Simulation summary

crystal, symmetry, method, remark, result
K2HgSe, Fm-3m, PBEsol, -, orientationally averaged effective hole mass (harmonic average) 0.519 m0; Voigt–Reuss–Hill shear modulus 12.23 GPa; Young's modulus (Voigt–Reuss–Hill average) 30.67 GPa; elastic constant C11 33.20 GPa; elastic constant C12 14.56 GPa
AuBiO4, #82, r2SCAN, doubtful, orientationally averaged effective hole mass (harmonic average) 2.030 m0
Bi3Cs3SSe3Te2, #8, PBEsol+D3, doubtful, orientationally averaged effective hole mass (harmonic average) 0.888 m0
AlKSe2, #166, PBEsol, -, orientationally averaged effective hole mass (harmonic average) 0.531 m0; Voigt–Reuss–Hill shear modulus 28.15 GPa; Young's modulus (Voigt–Reuss–Hill average) 70.53 GPa; elastic constant C11 90.77 GPa; elastic constant C12 33.29 GPa
Cu2HgSeSnTe3, #8, HSE06, -, orientationally averaged effective hole mass (harmonic average) 0.137 m0; energy relative to the composition-weighted average of Cu2HgSnTe4 and Cu2HgSnSe4 in their I-42m forms 7.731 meV per atom
SrZnSb, C2/m, r²SCAN+SOC, -, orientationally averaged effective hole mass (harmonic average) 0.421 m0
CdO8Sn2Zn3, #166, BLYP, doubtful, orientationally averaged effective hole mass (harmonic average) 1.633 m0
HfN2Zn, #166, r2SCAN, -, orientationally averaged effective hole mass (harmonic average) 0.594 m0